compound & symmetry & case & theory & remark & defect formation energy relative to the lowest-energy Ge site at the Ni-rich limit where a native defect becomes spontaneous [eV] & defect formation energy relative to the lowest-energy Ge site at the Si-rich limit where a native defect becomes spontaneous [eV] & relative formation energy of Ge (most stable site = 0) at chemical potentials midway between the two limits [eV] \\
\hline
cubic NiSi2 & Fm-3m & one added atom of germanium, having taken the site of one Si, which it pushed off & RPBE & not checked against measurements; a lower pair with a displaced host atom isn't counted; the real crystal may never be dilute in its defects; may not be converged with the cell's size & 3.55 & 2.90 & 3.22 \\